Relaxed structures from a DFT study of the recoil ejection of Br from the surface of initially bare Ru(0001), then modified (added Br: 1.3 per nm²)

They can include metastable forms, forms that only their symmetry keeps from distorting, and reference structures, such as a clean host or a free molecule. Many lattices were held, and may come from another functional. Learned potentials proposed many of the starting structures, and made any amorphous part.

A slab (1 Br and 60 Ru atoms), relaxed in r2SCAN with the first 24 atoms held:
61
Lattice="9.3427 0 0 -4.6713 8.091 0 0 0 24.5" pbc="T T F"
Ru 3.114 0 2
Ru 7.786 0 2
Ru 0.779 1.349 2
Ru 5.45 1.349 2
Ru -1.557 2.697 2
Ru 3.114 2.697 2
Ru 0.779 4.045 2
Ru 5.45 4.045 2
Ru -1.557 5.394 2
Ru 3.114 5.394 2
Ru -3.893 6.742 2
Ru 0.779 6.742 2
Ru 1.557 0 4.126
Ru 6.229 0 4.126
Ru -0.779 1.349 4.126
Ru 3.893 1.349 4.126
Ru 1.557 2.697 4.126
Ru 6.229 2.697 4.126
Ru -0.779 4.045 4.126
Ru 3.893 4.045 4.126
Ru -3.114 5.394 4.126
Ru 1.557 5.394 4.126
Ru -0.779 6.742 4.126
Ru 3.893 6.742 4.126
Ru 0.773 1.343 6.248
Ru 3.113 5.386 6.248
Ru 0.774 6.736 6.248
Ru -1.56 8.084 6.248
Ru 5.448 1.345 6.26
Ru 3.111 2.692 6.252
Ru 7.783 2.692 6.269
Ru 0.771 4.037 6.261
Ru 5.447 4.04 6.269
Ru -1.559 5.391 6.27
Ru 5.447 6.732 6.261
Ru 3.112 8.086 6.252
Ru 1.559 0.009 8.403
Ru 6.227 0 8.4
Ru -0.773 1.341 8.405
Ru 3.894 1.348 8.4
Ru 1.561 2.697 8.401
Ru 6.225 2.692 8.403
Ru -0.768 4.047 8.407
Ru 3.883 4.047 8.404
Ru -3.118 5.404 8.407
Ru 1.563 5.4 8.403
Ru 3.891 6.745 8.401
Ru -0.772 6.754 8.407
Ru 3.114 0.025 10.464
Ru 0.8 1.341 10.46
Ru 5.427 1.309 10.453
Ru -1.549 2.687 10.472
Ru 3.091 2.671 10.461
Ru 0.817 4.045 10.452
Ru 5.437 4.048 10.472
Ru -1.552 5.403 10.471
Ru 3.097 5.409 10.46
Ru -3.912 6.775 10.452
Ru 0.8 6.755 10.464
Ru 3.103 8.058 10.461
Br 7.004 4.04 12.562
